Simulation summary

Ru(0001) surface reaction step Al(CH₃)₂(s) + RuCl₄(s) → Al(CH₃)₂Cl(s) + RuCl₃(s), with (s) denoting an adsorbed surface species / r2SCAN+rVV10//rev-vdW-DF2 (remark: the same calculation in rev-vdW-DF2 missed its lab check; only an estimate, as no saddle converged) / activation energy E<sub>a</sub> (reference: reactants adsorbed separately) 0.50 eV
the reaction Mo(acac)* + H* → Mo* + Hacac* on Mo(321), Hacac: acetylacetone (enol), acac: acetylacetonate / rev-vdW-DF2 (remark: this method missed its lab check; a much lower path may exist; only an estimate, as no saddle converged) / activation energy E<sub>a</sub> (reference: reactants adsorbed separately) 2.57 eV
c-[CCCH<sub>2</sub>CHCCHCH<sub>2</sub>CH]* + O* → c-[CCCH<sub>2</sub>CHCCCH<sub>2</sub>CH]* + OH* on Ir(111) / rev-vdW-DF2 (remark: this method missed its lab check; a much lower path may exist) / activation energy E<sub>a</sub> (reference: reactants adsorbed separately) 1.50 eV
reaction W((CH3)3CN)2(N(CH3)2)2* + O* → W((CH3)3CN)2(CH3NCH2)(N(CH3)2)* + OH* on W(110) / r2SCAN+rVV10//rev-vdW-DF2 (remark: the same calculation in rev-vdW-DF2 missed its lab check) / activation energy E<sub>a</sub> (reference: reactants adsorbed separately) 1.69 eV
the reaction Rh(MeCp)* + H* → Rh* + MeCpH* on Rh(111), MeCpH: 1-methylcyclopentadiene / rev-vdW-DF2 (remark: this method missed its lab check; the saddle is only one stage's, and another may be higher; DFT didn't follow the whole path) / activation energy E<sub>a</sub> (reference: reactants adsorbed separately) 1.19 eV